- rhombohedral ZnPtCrO₃ (R3m): r²SCAN+U density 8.74 g/cm³, energy above competing phases 83 meV/atom, states at Fermi level 0.08 per eV per atom
- monoclinic Ni₂TiSiO₆ (C2/c): r²SCAN+U density 4.80 g/cm³, energy above competing phases 61 meV/atom
- AgBi2GaO5 (P-1): r²SCAN+rVV10 volume 14.7 Å³/atom
- monoclinic HgNiSe₂ (C2/m): r²SCAN+rVV10 energy of formation -0.25 eV/atom
- tetragonal InNbF₈ (P422): r²SCAN+rVV10 net moment 0.00 μB/atom
- trigonal Sr₂LaMn₂FeO₉ (P3̄c1): r²SCAN+U calculated band gap 1.89 eV
- tetragonal Ti₂MnAl₅ (P4/mmm): PBEsol energy of formation -0.39 eV/atom
- V3W5Cu2 (Pbcm): r2SCAN (remark: the magnetic order is undecided) net moment 0.00 μB/atom